crystal  case  theory  remark  result
amorphous SiO2 with 4.1 OH per nm²  reaction O-[C5H13O2Si]* + Hf(NMe2)4 → O-Hf(NMe2)3* + [C5H13O2Si]NMe2 (Hf(NMe2)4 = tetrakis(dimethylamido)hafnium) at a full inhibitor layer of trimethoxy(propyl)silane (bound by Si(nPr)(OMe)3 + H* → SiC5H13O2* + CH4O; 2.8 per nm²), 1.45 nm² cell, gas at 10 Pa  transition-state theory on ωB97M-V//r2SCAN+rVV10  not checked against measurements; one patch of a glass that a learned potential made; the slab has a lower form; with estimated vibrations  log10[k(250 °C)/s⁻¹] for the adsorbed precursor state reacting -12.6
β-Si$_{3}$N$_{4}$(0001) with surface group densities of 6.0 nm⁻² (OH) and 6.0 nm⁻² (NH)  reaction N-H* + Ru(EtCp)(NC4H4) → N-Ru(EtCp)* + pyrrole (Ru(EtCp)(NC4H4) = (ethylcyclopentadienyl)(pyrrolyl)ruthenium), 1.50 nm² supercell, gas pressure 10 Pa  transition-state theory on HSE06-D3(BJ)//r2SCAN+rVV10  r2SCAN+rVV10 missed its lab check on sticking probabilities; a higher saddle may lie on the way; other bonds change too; the saddle may be that of another motion; the slab has a lower form; with estimated vibrations  log10[k(250 °C)/s⁻¹] for the adsorbed precursor state reacting -0.4
amorphous Al2O3 with 7.2 OH per nm²  reaction O-H* + MoOCl4 → O-MoOCl3* + HCl at a full inhibitor layer of butylphosphonic acid (bound by BuPO3H2 + OH* → PC4H10O3* + H2O; 5.4 per nm²), 1.11 nm² cell, gas at 10 Pa  transition-state theory on HSE06-D3(BJ)//r2SCAN+rVV10  not checked against measurements; from a constrained structure, not a true saddle; one patch of a glass that a learned potential made; the reference layer relaxed to a lower form; the slab has a lower form; with estimated vibrations  log10[k(400 °C)/s⁻¹] for the adsorbed precursor state reacting -56.4
amorphous HfO$_{2}$ with 6.7×10¹⁴ OH/cm²  reaction [C4H9N]H* + Hf(NMe2)4 → [C4H9N]Hf(NMe2)3* + HNMe2 (Hf(NMe2)4 = tetrakis(dimethylamido)hafnium) at a full inhibitor layer of butylamine (bound by BuNH2 + OH* → C4H10N* + H2O; 4.2 per nm²), 1.19 nm² supercell, gas pressure 10 Pa  transition-state theory on rev-vdW-DF2//r2SCAN+rVV10  not checked against measurements; one patch of a glass that a learned potential made; with estimated vibrations  log10[k(250 °C)/s⁻¹] for the adsorbed precursor state reacting -16.6